| crystal | symmetry | functional | mean atomic volume [Å³/atom] |
|---|---|---|---|
| barium strontium silicide BaSrSi₄ | P2/m, #10 | r²SCAN | 24.6 |
| Nb6InSn | Pm-3 | GGA-PBEsol | 18.2 |